At the r2SCAN with half a core hole level, an O atom (neighbours Ga at 1.86 Å (which has 5 O), In at 2.03 Å (5 O), In at 2.20 Å (6 O)) in amorphous indium gallium zinc oxide with an atomic ratio of In:Ga:Zn = 1:3:2 (quenched sample no. 5, free of defects, convolved with a 1 eV broadening function, energies calibrated on the observed peak of ZnO) (remark: not checked against measurements; a learned potential made the glass) shows an oxygen K-edge photoabsorption cross section at peak 1 of 4 of 0.91 Mb, an O K-edge absorption cross section at the 2nd of 4 peaks of 1.02 Mb, an O K-edge NEXAFS cross section at the 3rd of 4 maxima of 0.72 Mb and an O K-edge NEXAFS peak height (absolute cross section, 4th of 4 peaks) of 0.58 Mb.
At the r2SCAN level, Pt_i in GaAs (most favourable atomic arrangement for each defect charge) shows a (+1/0) level relative to the valence band maximum of 0.10 eV, a pressure coefficient of the energy separation from the VBM up to the (+1/0) level of -22 meV/GPa and a shift per unit pressure of the (+1/0) trap depth measured from the conduction band edge, E_C − E_T of 132 meV/GPa.
According to DD-PBE0, the V_O+H complex in a-InTaO with In:Ta = 5:1 (remark: a learned potential made the glass; not checked against measurements; leaves out levels buried in the valence band) has a σ_sites of the occupied KS defect level, charge -1 of 0.21 eV.
According to HSE06, the Zn_Sn–H_i center in rutile SnO2 (charge 0, spin 1/2, about C1 symmetry, nucleus: Sn with 6 O at 2.05 to 2.08 Å, 4.8 Å from the atom with the most spin) has a spin density integrated over the atom's Voronoi cell of 0.000 electrons.
At the HSE06 on r2SCAN geometries level, an O atom (bonded to 1 In, 1 Ga and 1 Zn; to 1 In, 1 Ga and 2 Zn without the defect; 2.11 Å from the defect) at an O vacancy (charge +2; the missing O was bonded to 1 In and 2 Zn; nearest metals Zn at 2.0 Å, Zn at 2.4 Å, In at 2.7 Å, Ga at 3.1 Å and Ga at 3.5 Å) in amorphous indium gallium zinc oxide with an atomic ratio of In:Ga:Zn = 1:1:2 (remark: such values missed their lab check; a learned potential made the glass) shows a C_Q (e²qQ/h) of ¹⁷O of -4.00 MHz.
According to RPBE on rescaled r2SCAN geometries, an unsupported (111) film with a thickness of 2.92 nm, made of TaN (Fm-3m) (23 atomic planes, top and bottom surfaces terminated by tantalum) has a g(E_F), electronic density of states per atom at the Fermi level of 0.403 states/(eV atom).
At the ωB97M-V//ωB97X-D3(BJ) level, the protonolysis reaction NbF4I(g) + HI(g) → NbF3I2(g) + HF(g) (remark: this method missed its lab check on activation energies; the saddle lies below the separated products) shows an enthalpy barrier at 298 K with respect to the free reactants on the singlet potential energy surface of 42.9 kJ/mol.
At the r2SCAN level, polar orthorhombic (Pca21) HfO2 with Y on 6.25% of the cation sites and compensating vacancies on 1.56% of the O sites (+1% biaxial strain relative to the polar phase's (001) plane, lowest-energy orientation for this phase, one Hf30Y2O63 SQS cell) (remark: not checked against measurements) shows a shortest pseudocubic lattice parameter of 5.026 Å, a second-longest pseudocubic lattice parameter of 5.096 Å and a longest pseudocubic lattice parameter of 5.313 Å.
According to r2SCAN, fcc Rh Σ9 (221)[1-10] symmetrical tilt grain boundary with Ru impurity (area per solute atom of 0.87 nm²) (remark: this method missed its lab check) has a segregation energy at the most stable site, relative to a substitutional site in bulk Rh (negative = favorable segregation) of -0.05 eV.
At the DD-r2SCAN level, Co_Ga in monoclinic Ga2O3 (6-fold O-coordinated Ga site, mean distance 2.00 Å, total magnetic moment 2 μB for q = 0 and 3 μB for q = -1, metastable configuration for q = 0) (remark: a lower electronic state was found; such values missed their lab check) shows a reorganisation energy λ for q = 0, starting at the q = -1 equilibrium geometry of 1.15 eV, a Huang–Rhys S of the final charge state 0 after a vertical transition at the geometry of charge state -1 of 21, a 1D effective phonon energy ħΩ, charge 0, 0/-1 CCD of 49 meV, a reorganisation energy λ for q = -1, starting at the q = 0 equilibrium geometry of 1.25 eV, a Huang–Rhys S of the final charge state -1 after a vertical transition at the geometry of charge state 0 of 25 and a 1D effective phonon energy ħΩ, charge -1, 0/-1 CCD of 46 meV.
At the r2SCAN level, diffusion of Re along the Σ11 (113)[1-10] symmetric tilt GB in fcc Ir (remark: this method missed its lab check) shows a Q along [1-10] (formation + migration) of 3.08 eV and a Q along [33-2] (formation + migration) of 4.62 eV.
At the rev-vdW-DF2//r2SCAN+rVV10 level, atomic N adsorbed on GaN(0001), with three Cl for every four top Ga atoms (coverage 0.95 per nm², reacted: NCl (with Cl from the surface, on Ga)) (remark: not checked against measurements; the slab has an unscreened polarization field; other products may be lower) shows a reactive adsorption energy from the gas (negative if exothermic) of -2.16 eV.
According to binary-encounter-Bethe (BEB) theory on G0W0 levels//ωB97X-D3(BJ), gaseous AlCl2(OEt) (name: dichloro(ethoxo)aluminium) (remark: this method missed its lab check) has a maximum total electron-impact ionization cross section of 16.5 Å².
At the r2SCAN+rVV10 level, the band of the Si-O stretch of O bonded to three Hf and Si (one mode per cell) at the reacting site after the step O-H* + SiCl4 → O-SiCl3* + HCl on OH-covered monoclinic HfO2(-111) (2.3 terminal OH nm⁻², 2.3 bridging OH nm⁻²) (1.3 nm² supercell) (remark: the product may have lower forms) shows a mean internuclear distance r of the bonds taking part in the stretch of 1.810 Å, a longitudinal interatomic force constant (Cartesian IFC) of the bond of 5.0 eV/Å² and a portion of the band attributable to the stated motion of 55 %.
At the r2SCAN on r2SCAN+rVV10 geometries level, a surface O atom (bonded to 2 Ta, and to Ta of the adsorbate; 2.0 Å below the adsorbate-free surface's top heavy atom) beside the adsorbed product of the step O-H* + O-TaCl4* → (O)2TaCl3* + HCl (earlier: TaCl5 binds at O-H and loses Cl as HCl) on amorphous Ta2O5 with 4.7 OH per nm² (coverage 0.79 per nm²) (remark: one small patch, and a learned potential made the glass; the surface is metastable, as it has a lower form; the product may have lower forms) shows a net Bader charge of the oxygen atom in the ground state of -1.24 e and an O Bader charge (core-hole state, incl. hole charge) of -0.78 e.
According to HSE06 ΔSCF on r2SCAN+rVV10 geometries, a Si atom (in a molecule with no bond to the surface; bonded to 4 I) of intact adsorbed SiI4 on amorphous SiO2 surface at a coverage of 4.1 OH per nm² (surface coverage 0.69 nm⁻²) (remark: its lab check passed, but had no case like this; one small patch, and a learned potential made the glass; the surface is metastable, as it has a lower form) has a BE(Si 2p3/2) relative to E_vac of the surface prior to adsorption (single-line experimental calibration) of 108.20 eV and a silicon 2p3/2 core-electron binding energy shift (ΔCEBE) from the same level in the substrate of -0.71 eV.
According to PBEsol on HSE06 geometries, a Si dangling bond (backed by three Si, a model of the Pb1 centre) with Al in place of the Si (charge 0; 0.8 Å into the Si from the interface; nearest its centre are Al at 0.0 Å, Si at 2.4 Å and Si at 2.4 Å) in a stack of SiO2/Si(001) interface (remark: atoms' shifts narrowly missed their lab check; one small model of the interface) has an initial-state ΔBE(O 1s) due to the defect (single atom, higher ΔBE of 2 site types 3.6 Å from defect center) of 0.10 eV, a change in initial-state O 1s binding energy caused by the defect at one atom 3.7 Å from its centre of 0.02 eV, a defect-induced Si 2p XPS binding energy shift in the initial-state approximation, averaged over 2 atoms located 3.9 Å from the center of the defect of 0.01 eV, a defect-induced initial-state Si 2p binding-energy shift for one atom 4.0 Å from the defect center (lower-valued of 2 site types at that distance) of -0.04 eV, an initial-state ΔBE(Si 2p) due to the defect (single atom, higher ΔBE of 2 site types 4.0 Å from defect center) of 0.03 eV and a change in initial-state Si 2p binding energy caused by the defect at one atom 4.1 Å from its centre of -0.04 eV.
According to PBEsol at r2SCAN's lattice, the Mo_In–O_i center in c-In2O3 (charge 0, C1 symmetry, local vibrational mode: the 3rd highest of 6, mostly of atoms other than the defect's O) (remark: its lab check passed, but had no case like this) has a harm. freq. of 651 cm^-1.
According to r2SCAN+rVV10, the etch step (*Ge)GeH2(OH) + HF(g) → *GeH + GeH2F(OH)(g) (HF breaking the last Ge-Ge back bond) on Ge(111), with one H on each top Ge atom (1.25 nm² cell) has a zero-point contribution to the activation barrier measured from the adsorbed reactant of -0.15 eV, a zero-point vibrational energy (ZPVE) contribution to the transition state energy relative to isolated reactants of -0.07 eV, a ZPE(adsorbed reactant state) − ZPE(separated reactants) of 0.08 eV and a zero-point correction ΔE_ZPE to the energy of reaction from isolated reactants to isolated products of -0.01 eV.
According to HSE06, the C_N–C_N center in BN (F-43m) (charge -1, spin 1/2, about C2v symmetry, nucleus: B with 4 N at 1.56 to 1.57 Å, 3.97 Å from the atom with the most spin, mean of 2 alike) (remark: in a test radical the isotropic part was over 25% off the all-electron value) has a principal ¹¹B hyperfine coupling constant of smallest magnitude of 1.71 MHz, a middle ¹¹B hyperfine tensor eigenvalue (ordered by magnitude) of 1.72 MHz, a ¹¹B principal hyperfine component A_zz (largest in magnitude) of 4.63 MHz and a core contribution to A_iso(¹¹B) of -0.67 MHz.
At the LAK on r2SCAN geometries level, an In atom (bonded to 7 O; 2.85 Å from the defect) at interstitial H (charge +1; as a hydroxyl; nearest metals In at 2.5 Å, In at 2.5 Å, In at 2.6 Å, In at 2.9 Å and Ga at 3.0 Å) in amorphous indium-gallium oxide (2:1 In:Ga) (remark: such values missed their lab check, which had only other elements; a learned potential made the glass) shows a ¹¹⁵In C_Q of -160 MHz.
At the binary-encounter-Bethe (BEB) theory on G0W0 levels//ωB97X-D3(BJ) level, gaseous SnF4(OH2) (name: aquatetrafluorotin) (remark: not checked against measurements) shows an electron energy at the ionization cross section maximum of 108 eV.
According to HSE06 ΔSCF on r2SCAN geometries, the O atom (of those within 4 Å) whose 1s level changes most at an O vacancy (charge 0) in amorphous indium-zinc oxide (1:3 In:Zn) (remark: not checked against measurements; a learned potential made the glass; most sites may ionize in a larger cell; some sites aren't minima in HSE06; some sites include a lasting rearrangement of the glass) has an O 1s BE shift vs. the defect-free film's O mean (average of 27 sites) of -0.05 eV, an O 1s chemical shift with respect to the average O 1s binding energy in the defect-free film, lowest of 27 sites of -0.89 eV, an O 1s core-level binding energy shift relative to the O average in the defect-free film (maximum over 27 sites) of 0.83 eV, a 1-standard-deviation spread of the O 1s XPS chemical shift over 27 sites of 0.36 eV, an average O 1s BE shift for the 3 sites with 2 In and 2 Zn nearest neighbors (vs. the O mean in the defect-free film) of -0.21 eV and an average O 1s BE shift for the 4 sites with 3 In and 1 Zn nearest neighbors (vs. the O mean in the defect-free film) of -0.31 eV.
According to HSE06 on r2SCAN geometries, InGaZnO4:P (R3m, 11.1% substitution on the Ga site, [P] = 1.4×10²¹ cm⁻³) (ordered uncharged dopants of point symmetry m, crystal with separate gallium and zinc layers, r2SCAN-optimized lattice of the undoped material, spin-orbit effects ignored) (remark: not checked against measurements; another form is close in energy, and other methods may prefer it) has a free-electron-to-donor ratio n/N_D of 2.
According to PBEsol on r2SCAN geometries, vacancy-mediated Rh diffusion in Al2Au (Fm-3m) (Al-site substitutional–vacancy pair, vacancy also on the Al site) (remark: not checked against measurements; activation energies built on it missed their lab check) has an E_m (3D) of 2.05 eV and a highest transition-state energy among the impurity hops, referenced to the ground-state impurity–vacancy complex of 2.05 eV.
According to r2SCAN, an O atom (bonded to 4 In; 3.64 Å from the defect) at an O vacancy holding one H (charge -1; as H on metal; the missing O was bonded to 3 In and 1 Ga; nearest metals In at 1.9 Å, In at 2.0 Å, Ga at 2.1 Å, In at 2.7 Å and Ga at 3.7 Å) in amorphous indium-gallium oxide (3:1 In:Ga) (remark: such values missed their lab check; a learned potential made the glass; it may ionize in a larger cell; metals trap two of the electrons, and in HSE06 such forms are almost never as stable as charge +1) has a C_Q (e²qQ/h) of ¹⁷O of -2.44 MHz and an EFG asymmetry parameter η of 0.61.
According to r2SCAN on PBEsol geometries, Pd randomly substituted for Ti in TiSi2 (Fddd) (defect-to-lattice-site ratio 11.9:100, corresponding to 36% of the titanium positions) has an approximate Ti share of the projected DOS at the Fermi level of 55 %, an approximate Si share of the projected DOS at the Fermi level of 26 % and an approximate Pd share of the projected DOS at the Fermi level of 20 %.
According to rev-vdW-DF2 on r2SCAN+rVV10 geometries, one Ne atom on free-standing monolayer 1H-MoS2 with a vacancy of one Mo and all its six S neighbours (at the transition state for passing through) has a total magnetic moment of 0.40 Bohr magnetons, a m_opp,max within the PAW sphere of 0.44 Bohr magnetons and a maximum local moment magnitude, PAW-sphere integrated of 0.51 Bohr magnetons.
At the r2SCAN level, an extra Co atom in amorphous MgAl2O4 (charge -1, mean over cells' lowest sites) (remark: a learned potential made the glass) shows a Bader charge on the Co atom of -0.54 e and a net spin moment of 2 Bohr magnetons.
At the LAK on r2SCAN geometries level, an O atom (bonded to 1 In, 1 Ga and 2 Zn; 2.84 Å from the defect) at an O vacancy (charge 0; the missing O was bonded to 3 In and 1 Zn; nearest metals In at 1.9 Å, Zn at 2.3 Å, In at 2.4 Å, In at 2.5 Å and Zn at 2.8 Å) in amorphous indium gallium zinc oxide with an atomic ratio of In:Ga:Zn = 2:1:3 (remark: such values missed their lab check; a learned potential made the glass; it may ionize in a larger cell) shows a C_Q (e²qQ/h) of ¹⁷O of -2.17 MHz.
At the rev-vdW-DF2 level, an ordered monolayer of the alcohol C12H26O (R-OH → RO* + ½ H2, R = dodecyl) on Co(0001) (clean surface) (1-molecule cell, 4.76 molecules/nm²) (remark: not checked against measurements) shows a reaction energy per molecule relative to the uncoated surface and gas-phase molecules (negative = favorable) of -1.73 eV, an areal reaction energy ΔE/A (uncoated surface and gas as reference, ΔE < 0 favorable) of -8.3 eV/nm² and a work function of the bare surface of 5.23 eV.
At the r2SCAN level, an O atom (bonded to 1 Ga and 3 Zn; 2.44 Å from the defect) at an O vacancy with one H 3.5 Å away (charge -1; as H on metal; the missing O was bonded to 3 In and 1 Zn; the metals nearest to the vacant site are Zn at 1.5 Å, Zn at 1.7 Å, Zn at 1.8 Å, Zn at 2.4 Å and Zn at 3.2 Å) in amorphous InGaZnO4 (remark: not checked against measurements; a learned potential made the glass; metals trap two of the electrons, and in HSE06 such forms are almost never as stable as charge +1; includes a lasting rearrangement of the glass; without the cell's charged background, about 0.2 eV higher per unit of positive charge; with the core hole its sign may differ) shows an O 1s binding energy shift without final-state effects, relative to the O average in the defect-free film of 0.87 eV and an initial-state contribution to the O 1s binding energy shift, referenced to the same atom with no defect present of 0.40 eV.